First-principles data

Crystal & Space group & System & Method & Remark & Result \\
\hline
Ga3AlAs3Sb & Pmm2 & - & PBE+D3 & - & volume per atom 25.0 Å³/atom \\
InGaCdO$_{4}$ & Cm & - & HSE06@PBE & - & calculated bandgap 2.17 eV \\
RuIr (11$\bar{2}$0) surface & P$\bar{6}$m2 & 8.1 Å film & PBEsol & - & average DOS within approximately ±0.2 eV of the Fermi level 1.522 states/eV per atom \\
SrMn$_{2}$P$_{2}$ (11$\bar{2}$0) surface & P$\bar{3}$m1 & 7.5 Å film & r2SCAN & doubtful: it includes the strain energy of another functional's geometry & surface formation energy 0.92 J/m² \\
Pt$_{7}$PdGeSi$_{7}$ & Pm & - & PBEsol & - & lattice constant a 5.601 Å; lattice parameter b 3.593 Å; unit-cell edge length c 11.94 Å \\
AlSb (aluminium antimonide) & P3m1 & neutral Al monovacancy ($\mathrm{V_{Al}}$), under +0.8% of biaxial strain in the (0001) plane, 36-atom cell, Al-rich & PBEsol & - & formation enthalpy 2.52 eV \\
LaYO$_{3}$ (lanthanum yttriate) & C2/m & (010) surface, 5.7 Å film & SevenNet-0 (machine-learned potential) & - & surface formation energy 1.14 J/m² \\
IrSi (iridium monosilicide) & - & (100)-cut slab, about 8 Å thick, with Cu for the outermost Si & PBE & - & mean distance to the closest neighbouring atom 2.426 Å; height difference Δz between the highest and lowest atoms 7.210 Å; nearest-neighbour distance from a substitution site to the rest of the slab 2.458 Å \\
Cu2Al3 & - & (0001) film, about 10 Å thick, with Ir for the outermost Al & PBEsol & - & average DOS within approximately ±0.2 eV of the Fermi level 0.585 states/eV per atom \\
NaO3Br & P213 & (001) surface, 6.7 Å film & r2SCAN & doubtful & mean distance to the closest neighbouring atom 1.800 Å; minimum nearest-neighbour distance 1.645 Å \\
In$_{3}$Ga$_{3}$Sb$_{2}$As$_{4}$ & Cm & - & PET-OMat-S (machine-learned potential) & - & formation enthalpy -0.20 eV/atom \\
LaAu (110) surface & Pm$\bar{3}$m & 21.0 Å film & PBEsol & - & work function Φ 2.88 eV \\